We ran DFT (r2SCAN) on the (130) surface of Sc3CuS [Cmcm] (ending in ScCu over 2 Sc) and found that its tensile surface stress averaged over directions is 1.2 N/m.
We ran DFT (r2SCAN) on the (111) face of aluminum (Al-terminated, with Al beneath) and found that its tensile surface stress averaged over directions is 1.4 N/m.
When the (010) face of monoclinic YbCuGa3 [C2/m] (YbCuGa3-terminated, with YbCuGa3 beneath) is calculated with DFT (r2SCAN), the tensile surface stress averaged over directions is 1.8 N/m.
We ran r²SCAN+rVV10 on the (001) face of tetragonal Ba2As [I4/mmm] (terminated by half a layer of Ba, with As beneath) and found that its tensile surface stress averaged over directions is 1.8 N/m.
When the (100) face of L10 VRh (terminated by half a layer of Rh, with V beneath) is calculated with DFT (r2SCAN), the tensile surface stress averaged over directions is 0.1 N/m.
We ran DFT (r2SCAN) on the (110) face of C15 HfZn2 [Fd-3m] (terminated by half a layer of Zn, with HfZn beneath) and found that its tensile surface stress averaged over directions is 1.4 N/m.
When the (0001) face of hexagonal LaNi2Rh3 [P6/mmm] (terminated by half a layer of LaNi2, with 3 Rh beneath) is calculated with DFT (r2SCAN), the tensile surface stress averaged over directions is 1.7 N/m.
When the (110) surface of Fe2AlO4 spinel [Fd-3m] (ending in half a plane of FeO2 over FeAlO2) is calculated with DFT (r2SCAN), the tensile surface stress averaged over directions is 3.7 N/m.
When the (20-1) face of monoclinic SrLaO [C2/m] (O-terminated, with La beneath) is calculated with r²SCAN+rVV10, the tensile surface stress averaged over directions is 0.3 N/m.
When the (104) face of tetragonal Co3Pt5 [P4/mmm] (Co3Pt5-terminated, with Co3Pt5 beneath) is calculated with DFT (r2SCAN), the tensile surface stress averaged over directions is 3.0 N/m.
We ran DFT (r2SCAN) on the (10-11) face of trigonal FeCo3Ga2 [P-3m1] (terminated by half a layer of Ga, with 3 Co beneath) and found that its tensile surface stress averaged over directions is 2.0 N/m.
We ran r²SCAN+rVV10 on the (100) face of CuAu-ordered copper indium diselenide (terminated by half a layer of InSe, with CuSe beneath) and found that its tensile surface stress averaged over directions is 0.7 N/m.
We ran DFT (r2SCAN) on the (110) face of orthorhombic lead hexafluorozirconate [Cmme] (terminated by 2 F, with F beneath) and found that its tensile surface stress averaged over directions is 1.1 N/m.
When the (100) face of tetragonal SrCu4SbP2 [P4/mmm] (terminated by half a layer of Cu2P2, with SrCu2Sb beneath) is calculated with DFT (r2SCAN), the tensile surface stress averaged over directions is 0.4 N/m.
When the (001) face of tetragonal La2MgO4 [I4/mmm] (O-terminated, with La beneath) is calculated with DFT (r2SCAN), the tensile surface stress averaged over directions is 1.9 N/m.
We ran DFT (r2SCAN) on the (100) face of tetragonal YTiGe [P4/nmm] (YTiGe-terminated, with YTiGe beneath) and found that its tensile surface stress averaged over directions is 1.4 N/m.
When the (110) face of cubic TaFeCoGa [F-43m] (TaFeCoGa-terminated, with TaFeCoGa beneath) is calculated with DFT (r2SCAN), the tensile surface stress averaged over directions is 2.6 N/m.
We ran DFT (r2SCAN) on the (211) surface of A15 Mo3Ge [Pm-3n] (ending in Mo over MoGe) and found that its tensile surface stress averaged over directions is 3.5 N/m.
When the (101) face of orthorhombic V2Si [Pnma] (Si-terminated, with V beneath) is calculated with DFT (r2SCAN), the tensile surface stress averaged over directions is 0.4 N/m.
When the (001) face of monoclinic sodium tellurite [P21/c] (terminated by O (out of NaO2), with Te (out of TeO), O (out of TeO), NaO (out of NaO2), Na, Na, NaO2, TeO, TeO, NaO2 and Na beneath) is calculated with DFT (r2SCAN), the tensile surface stress averaged over directions is 0.2 N/m.
When the (101) face of orthorhombic Ho6Co2Al [Immm] (terminated by half a layer of Al, with Co beneath) is calculated with DFT (r2SCAN), the tensile surface stress averaged over directions is 0.3 N/m.
We ran DFT (r2SCAN) on the (101) face of orthorhombic Er2Ru3Ge5 [Ibam] (Ru-terminated, with Ge beneath) and found that its tensile surface stress averaged over directions is 2.5 N/m.
We ran DFT (r2SCAN) on the (110) face of cubic EuHg [Pm-3m] (EuHg-terminated, with EuHg beneath) and found that its tensile surface stress averaged over directions is 0.3 N/m.
We ran DFT (r2SCAN) on the (100) face of tetragonal BaSr2AlO4F [I4/mcm] (Sr-terminated, with 2 O beneath) and found that its tensile surface stress averaged over directions is 0.4 N/m.
When the (010) surface of CsAg3Se2 [C2/m] (ending in CsAg3Se2 over CsAg3Se2) is calculated with r²SCAN+rVV10, the tensile surface stress averaged over directions is 0.1 N/m.
We ran r²SCAN+U on the (10-2) face of monoclinic Sr2GaWO6 [P21/c] (terminated by half a layer of Ga, with O beneath) and found that its tensile surface stress averaged over directions is 0.3 N/m.
When the (112) face of tetragonal SrGa4 [I4/mmm] (Ga-terminated, with SrGa2 beneath) is calculated with DFT (r2SCAN), the tensile surface stress averaged over directions is 2.3 N/m.
We ran DFT (r2SCAN) on the (110) face of triclinic Ti4GeSi7 [P-1] (terminated by Ge (out of TiGe), with Ti (out of TiGe) and Si beneath) and found that its tensile surface stress averaged over directions is 2.4 N/m.
When the (10-11) surface of BiSb2Te4 [R-3m] (ending in Sb over Te) is calculated with r²SCAN+rVV10, the tensile surface stress averaged over directions is 0.6 N/m.
We ran r²SCAN+rVV10 on the (110) surface of AgCr2Te4 [Fd-3m] (ending in half a plane of Cr over Te) and found that its tensile surface stress averaged over directions is 0.2 N/m.
We ran DFT (r2SCAN) on the (10-11) face of hexagonal NbFe6Ge6 [P6/mmm] (terminated by 2 Ge, with 3 Fe beneath) and found that its tensile surface stress averaged over directions is 2.4 N/m.
We ran r²SCAN+rVV10 on the (010) surface of CuSb6O8(SO4)2 [P-1] (ending in 2 O over Sb) and found that its tensile surface stress averaged over directions is 0.5 N/m.